DFT results

r2SCAN+rVV10 run on monoclinic YO(OH) in Pm, no. 6 finished: largest principal effective mass of holes = 12.33 m_e, valence-band DOS effective mass = 2.09 m_e, vertical energy spacing from the valence band edge to the next band below = 0.08 eV, minimum splitting between the top two valence bands near the VBM = 0.01 eV
r²SCAN run on H3Br4O2Cl in P1 (remark: or more) finished: largest principal effective mass of holes = 50 m_e
r²SCAN run on orthorhombic Ca2PF in Pmmn, no. 59 (remark: or more) finished: largest principal effective mass of holes = 50 m_e